| Compound | Case | Functional | Remark | Result |
|---|---|---|---|---|
| H migration along the hcp Ru (11-22)[1-100] symmetric tilt GB | - | DFT (PBEsol) | the same calculation in r2SCAN missed its lab check | total activation energy for diffusion along [1-100] 0.71 eV; total activation energy for diffusion along [11-2-3] 0.56 eV; activation energy in the easiest direction minus the bulk value -0.02 eV; Q$_{gb}$ − Q$_{v}$ + E$_{seg}$ (minimum over directions, E$_{seg}$ < 0 for segregation) -0.15 eV |
| grain boundary diffusion of C along the Σ5 (310)[001] symmetric tilt grain boundary in fcc Ag | - | DFT (r2SCAN) | this method missed its lab check | total activation energy for diffusion along [001] 0.47 eV; total activation energy for diffusion along [1-30] 0.79 eV; activation energy in the easiest direction minus the bulk value -0.38 eV; Q$_{gb}$ − Q$_{v}$ + E$_{seg}$ (minimum over directions, E$_{seg}$ < 0 for segregation) -0.93 eV |
| Ni diffusion along the Σ3 (111)[1-10] symmetric tilt grain boundary in fcc Al | - | DFT (r2SCAN) | this method missed its lab check | total activation energy for diffusion along [1-10] 1.67 eV; total activation energy for diffusion along [11-2] 1.67 eV; activation energy in the easiest direction minus the bulk value -0.08 eV; Q$_{gb}$ − Q$_{v}$ + E$_{seg}$ (minimum over directions, E$_{seg}$ < 0 for segregation) -0.07 eV |
| Cd diffusion in bulk fcc Cu | - | DFT (PBEsol) | the same calculation in r2SCAN missed its lab check | activation energy of diffusion, E$_{a}$, with any defect formation energy included 1.83 eV |
| Mo self-diffusion along the Σ3 (111)[1-10] symmetric tilt grain boundary in bcc Mo | - | DFT (r2SCAN) | this method missed its lab check | total activation energy for diffusion along [1-10] 1.73 eV; total activation energy for diffusion along [11-2] 1.76 eV; activation energy in the easiest direction minus the bulk value -2.69 eV |
| Cl diffusion along the Cu(111)/N-terminated TiN(111) coincidence interface | matched at 4:3 surface cells, rotated by 30°, TiN strained by -2.4% and -2.4% | DFT (r2SCAN) | this method missed its lab check; an idealized interface | total activation energy for diffusion along [-101] 0.70 eV; total activation energy for diffusion along [1-21] 0.70 eV; activation energy in the easiest direction minus the bulk value -0.74 eV; Q$_{gb}$ − Q$_{v}$ + E$_{seg}$ (minimum over directions, E$_{seg}$ < 0 for segregation) -1.38 eV |
| W self-diffusion along the Σ17 (530)[001] symmetric tilt grain boundary in bcc W | - | DFT (PBEsol) | the same calculation in r2SCAN missed its lab check | total activation energy for diffusion along [001] 2.85 eV; total activation energy for diffusion along [3-50] 2.85 eV; activation energy in the easiest direction minus the bulk value -2.30 eV |
| Rh self-diffusion along the Σ5 (210)[001] symmetric tilt grain boundary in fcc Rh | - | DFT (r2SCAN) | this method missed its lab check | total activation energy for diffusion along [001] 1.97 eV; total activation energy for diffusion along [1-20] 2.33 eV; activation energy in the easiest direction minus the bulk value -1.74 eV |
| Rh self-diffusion along the coincidence interface of Rh(111) with Ti-terminated TiN(111) | matched at 16:13 surface cells, rotated by 13.9°, TiN strained by -0.4% and -0.4% | DFT (r2SCAN) | this method missed its lab check; an idealized interface | total activation energy for diffusion along [-101] 3.19 eV; total activation energy for diffusion along [1-21] 3.19 eV; activation energy in the easiest direction minus the bulk value -0.51 eV |
| grain boundary diffusion of Cr along the Σ5 (310)[001] symmetric tilt grain boundary in fcc Au | - | DFT (r2SCAN) | this method missed its lab check; may depend on the cell's width | total activation energy for diffusion along [001] 0.85 eV |
| Ir self-diffusion along the Σ3 (111)[1-10] symmetric tilt grain boundary in fcc Ir | - | DFT (r2SCAN) | this method missed its lab check | total activation energy for diffusion along [1-10] 3.60 eV; total activation energy for diffusion along [11-2] 3.60 eV; activation energy in the easiest direction minus the bulk value -0.72 eV |
| Mo self-diffusion along the coincidence interface of Mo(110) with TiN(001) | matched at 12:10 surface cells, rotated by 26.2°, TiN strained by -1.9% and -4.1% | DFT (r2SCAN) | this method missed its lab check; an idealized interface | total activation energy for diffusion along [-111] 2.47 eV; total activation energy for diffusion along [1-12] 2.47 eV; activation energy in the easiest direction minus the bulk value -1.95 eV |